Compound; Symmetry; Case; Functional; Remark; Highest optical phonon frequency at Γ [cm^-1]
AlB2-type hafnium diboride; -; +3% uniaxial strain along [0001], other dimensions held; DFT-r2SCAN; without LO-TO splitting; 815
TaNiCo4 intermetallic; F-43m, no. 216; -; MACE-MPA-0 (machine-learned potential); without LO-TO splitting; 356
MgTiTe2 (magnesium titanium telluride); P63/mmc, no. 194; -; PET-OMat-S (machine-learned potential); without LO-TO splitting; 241
Ni2Cu3Au3; P2/m; -; MACE-MPA-0 (machine-learned potential); without LO-TO splitting; 231
CaYSe2 (calcium yttrium selenide); R-3m, no. 166; -; SevenNet-l3i5 (machine-learned potential); without LO-TO splitting; 193
C3H12GaN; R3m, no. 160; at 6 GPa; HSE06+D3; without LO-TO splitting; 3177
Ag2InCl5 (silver indium chloride); Cmcm, no. 63; -; SevenNet-0 (machine-learned potential); without LO-TO splitting; 278
ZnIn2SnN4 (zinc indium tin nitride); Pm, no. 6; -; PET-MAD-S 1.6 (machine-learned potential); without LO-TO splitting; 626
Ba4Al2Ge2AsP; Pm; -; MACE-MPA-0 (machine-learned potential); "doubtful: it relaxed to a cell whose proportions differ from the given one's by over 8%; without LO-TO splitting"; 406
Ag2Te3 (silver telluride); Fdd2, no. 43; -; DFT-r2SCAN; without LO-TO splitting; 166
La2Pd4CuGa3 intermetallic; P-4m2, no. 115; -; PET-OMat-S (machine-learned potential); without LO-TO splitting; 215
Sc2Rh4ZnIn intermetallic; R-3m, no. 166; -; DFT-PBEsol; without LO-TO splitting; 239
PtNi2CuTi4 intermetallic; P4mm, no. 99; -; DFT-PBEsol; without LO-TO splitting; 273
C3H5N3O8; Cmc21, no. 36; at 8 GPa; rVV10; without LO-TO splitting; 3190
CoAg2Cu3Sn6 intermetallic; P3m1, no. 156; -; MACE-MPA-0 (machine-learned potential); without LO-TO splitting; 194
Ga2SSe2; C2/m, no. 12; -; PET-MAD-S 1.6 (machine-learned potential); without LO-TO splitting; 318